First-principles data

When Mg vacancy in MgAl2O4 spinel (Fd-3m) is calculated with r2SCAN with HSE06 band edges, the emission linewidth at 300 K for electron capture by the -1 charge state is 0.82 eV.
When a Mg dopant on a Sc site (MgSc) in double perovskite Ca2ScSbO6 is calculated with r2SCAN with HSE06 band edges (remark: further charges may be stable), the emission linewidth at 300 K for electron capture by the 0 charge state is 0.67 eV.